1. non-crystalline In–Ga–Zn oxide with [In]:[Ga]:[Zn] = 1:3:6, In atom (with a share of the trapped electrons; neighbours O at 2.16, 2.19, 2.24 and 2.27 Å; nearest metal In at 2.84 Å; 2.75 Å from the defect) at interstitial H (charge -1; as a hydroxyl; nearest metals Zn at 2.5 Å, Zn at 2.6 Å, In at 2.7 Å, In at 2.8 Å and In at 3.1 Å): LAK ΔSCF on r²SCAN geometries (remark: not checked against measurements; a learned potential made the glass; metals trap two of the electrons, and in HSE06 such forms are almost never as stable as charge +1; without the cell's charged background, about 0.2 eV higher per unit of positive charge) core-level In 3d binding-energy shift (relative to its element's mean in the defect-free film) -0.14 eV
2. non-crystalline Al₂O₃ layer over a non-crystalline InGaZnO₄ underlayer, In atom (bonded to 5 O at 2.08 to 2.44 Å; 2.4 Å from the defect's centre; 6.0 Å into the amorphous InGaZnO4 from the other interface) at an O vacancy with added F (charge +1; 6.0 Å into the amorphous InGaZnO4 from the interface) in a stack: HSE06 ΔSCF (remark: atoms' shifts narrowly missed their lab check; one small model of the interface; includes a wider rearrangement of the stack) core-level In 3d binding-energy shift (relative to the same atom without the defect) 0.31 eV